DFT results

* Sn diffusion along the Σ11 (113)[1-10] symmetric tilt grain boundary in fcc Rh: DFT (PBEsol) (remark: the same calculation in r2SCAN missed its lab check) activation energy including any defect formation (along [1-10]) 2.56 eV, activation energy including any defect formation (along [33-2]) 3.39 eV, activation energy in the easiest direction minus the bulk's -1.19 eV, activation energy in the easiest direction minus the bulk's, plus the segregation energy -1.51 eV
* lattice diffusion of Th in Ir: rev-vdW-DF2 (remark: the same calculation in r2SCAN missed its lab check) activation energy including any defect formation 3.13 eV